Simulation summary

- beta-gallium(III) oxide (C2/m), point defect W_{Ga}, charge-state-specific ground-state geometry: HSE06 (remark: the supercell may bias an open shell's anisotropy; not checked against measurements) slope of the formation energy with tensile biaxial strain in the (001) plane (charge +2, Fermi level at the valence band top) -78 meV/%, slope of the formation energy with tensile strain under uniaxial stress along [100] (charge +2, Fermi level at the valence band top) 18 meV/%